Simulation summary

r²SCAN run on Ti2Ni (I4/mcm), on the lattice of Hf2Ni finished: DOS within ~0.2 eV of EF = 1.744 states/eV per atom